Within r2SCAN, hexagonal Rh<sub>6</sub>LaGeAs<sub>3</sub> in P-6m2 is found to have a N_5d(E<sub>F</sub>) of La in states/(eV·La atom) of 0.32, a N_4f(E<sub>F</sub>) of La in states/(eV·La atom) of 0.049, a N_4d(E<sub>F</sub>) of Rh in states/(eV·Rh atom) of 0.63, a N_4s(E<sub>F</sub>) of Ge in states/(eV·Ge atom) of 0.014, a N_4p(E<sub>F</sub>) of Ge in states/(eV·Ge atom) of 0.17 and a N_4s(E<sub>F</sub>) of As in states/(eV·As atom) of 0.032.
orthorhombic Au<sub>3</sub>GeBi<sub>2</sub> in Imm2 was studied in r2SCAN, where its N_5d(E<sub>F</sub>) of Au in states/(eV·Au atom) equals 0.096, its N_4s(E<sub>F</sub>) of Ge in states/(eV·Ge atom) equals 0.081, its N_4p(E<sub>F</sub>) of Ge in states/(eV·Ge atom) equals 0.45, its N_6s(E<sub>F</sub>) of Bi in states/(eV·Bi atom) equals 0.018 and its N_6p(E<sub>F</sub>) of Bi in states/(eV·Bi atom) equals 0.51.
monoclinic Au<sub>6</sub>Ag<sub>5</sub>Pd in C2/m was studied in r2SCAN, where its N_4d(E<sub>F</sub>) of Pd in states/(eV·Pd atom) equals 0.25, its N_4d(E<sub>F</sub>) of Ag in states/(eV·Ag atom) equals 0.038 and its N_5d(E<sub>F</sub>) of Au in states/(eV·Au atom) equals 0.087.
tetragonal Ga<sub>4</sub>ZnIr<sub>3</sub>Ca<sub>2</sub> in P-4m2 was studied in r2SCAN, where its N_3d(E<sub>F</sub>) of Ca in states/(eV·Ca atom) equals 0.27, its N_5d(E<sub>F</sub>) of Ir in states/(eV·Ir atom) equals 0.52, its N_3d(E<sub>F</sub>) of Zn in states/(eV·Zn atom) equals 0.018, its N_4s(E<sub>F</sub>) of Ga in states/(eV·Ga atom) equals 0.073 and its N_4p(E<sub>F</sub>) of Ga in states/(eV·Ga atom) equals 0.40.
Pd2Zn2In in P4/mbm was studied in r2SCAN, where its N_4d(E<sub>F</sub>) of Pd in states/(eV·Pd atom) equals 0.20, its N_3d(E<sub>F</sub>) of Zn in states/(eV·Zn atom) equals 0.007, its N_5s(E<sub>F</sub>) of In in states/(eV·In atom) equals 0.089 and its N_5p(E<sub>F</sub>) of In in states/(eV·In atom) equals 0.48.
monoclinic PuPaK<sub>2</sub>Se<sub>4</sub> in P2/m was studied in r²SCAN+rVV10, where its N_6d(E<sub>F</sub>) of Pa in states/(eV·Pa atom) equals 0.49, its N_5f(E<sub>F</sub>) of Pa in states/(eV·Pa atom) equals 1.81, its N_6d(E<sub>F</sub>) of Pu in states/(eV·Pu atom) equals 0.27, its N_5f(E<sub>F</sub>) of Pu in states/(eV·Pu atom) equals 1.96 and its N_4p(E<sub>F</sub>) of Se in states/(eV·Se atom) equals 0.040.
Within r2SCAN, CaPt2Al4 in Pnma is found to have a N_3d(E<sub>F</sub>) of Ca in states/(eV·Ca atom) of 0.38, a N_5d(E<sub>F</sub>) of Pt in states/(eV·Pt atom) of 0.17 and a N_3p(E<sub>F</sub>) of Al in states/(eV·Al atom) of 0.34.
FePdAu in I4mm was studied in r2SCAN, where its N_3d(E<sub>F</sub>) of Fe in states/(eV·Fe atom) equals 1.19, its N_4d(E<sub>F</sub>) of Pd in states/(eV·Pd atom) equals 0.32 and its N_5d(E<sub>F</sub>) of Au in states/(eV·Au atom) equals 0.14.
Within r2SCAN, monoclinic Al<sub>2</sub>Au<sub>6</sub>Mn in C2/m is found to have a N_3d(E<sub>F</sub>) of Mn in states/(eV·Mn atom) of 0.30, a N_5d(E<sub>F</sub>) of Au in states/(eV·Au atom) of 0.055 and a N_3p(E<sub>F</sub>) of Al in states/(eV·Al atom) of 0.28.
tetragonal Pt<sub>9</sub>CoHf<sub>2</sub> in P4/mmm was studied in r2SCAN, where its N_5d(E<sub>F</sub>) of Hf in states/(eV·Hf atom) equals 0.18, its N_3d(E<sub>F</sub>) of Co in states/(eV·Co atom) equals 0.33 and its N_5d(E<sub>F</sub>) of Pt in states/(eV·Pt atom) equals 0.58.
laitakarite (Bi<sub>4</sub>Se<sub>3</sub>) was studied in r²SCAN+rVV10, where its N_6s(E<sub>F</sub>) of Bi in states/(eV·Bi atom) equals 0.001, its N_6p(E<sub>F</sub>) of Bi in states/(eV·Bi atom) equals 0.068 and its N_4p(E<sub>F</sub>) of Se in states/(eV·Se atom) equals 0.007.
tetragonal Rh<sub>2</sub>ScSi<sub>3</sub> in I4/mmm was studied in r2SCAN, where its N_3d(E<sub>F</sub>) of Sc in states/(eV·Sc atom) equals 0.76, its N_4d(E<sub>F</sub>) of Rh in states/(eV·Rh atom) equals 0.26 and its N_3p(E<sub>F</sub>) of Si in states/(eV·Si atom) equals 0.26.